Compound; Case; Method; Remark; Gibbs energy of the reactant complex relative to the separated reactants (25 °C) [kJ/mol]; Gibbs energy of the transition state relative to the separated reactants (Ge-Cl forms, Ge-S breaks and H transfer, 25 °C) [kJ/mol]; Gibbs energy of the product complex relative to the separated reactants (25 °C) [kJ/mol]
HCl-mediated Ge–S bond scission in the GeS2 model cluster GeH2(OH)-SGeH3 in water; 3 extra explicit H2O, [preassociated etchant] = 1 M, direct route, no adduct; LC-ωPBE-D3(BJ)/SMD//B3LYP-D4; this method missed its lab check; 13.1; 60.3; 21.9